Computed values

CuSn₄ [Ccce] by PBEsol (remark: doubtful: it includes the strain energy of another functional's geometry) -> enthalpy of formation 0.0 eV/atom
YCl₃ (yttrium(III) chloride) [P6₃/m] by PET-OMat-S+D3(BJ) (machine-learned potential) -> enthalpy of formation -2.6 eV/atom [experiment: YCl3 (C2/m): formation enthalpy -234.8 kcal/mol, or -2.545 eV/atom (298 K, solution calorimetry)]
ordered WS₁.₅Se₀.₅ [Cm], freestanding sheet, 1 layer by PET-OMat-S+D3(BJ) (machine-learned potential) -> enthalpy of formation -0.8 eV/atom
ordered Ga₀.₅Al₀.₅Sb₀.₅P₀.₅ [Cm] by PBEsol -> enthalpy of formation -0.2 eV/atom
ordered PdGe₀.₅Si₀.₅ [Pmn2₁] by revPBE (remark: doubtful: it includes the strain energy of another functional's geometry) -> enthalpy of formation -0.4 eV/atom
wurtzite indium(III) phosphide [P6₃mc] by PBE -> enthalpy of formation -0.3 eV/atom [experiment: InP (F-43m): formation enthalpy -88.7 kJ/mol (298 K)]
Ga₂AsI [Cm] by PBEsol+D3(BJ) (remark: doubtful: it includes the strain energy of another functional's geometry) -> enthalpy of formation -0.2 eV/atom
HfZrTiSiO₈ [I-4m2] by PBE -> enthalpy of formation -3.2 eV/atom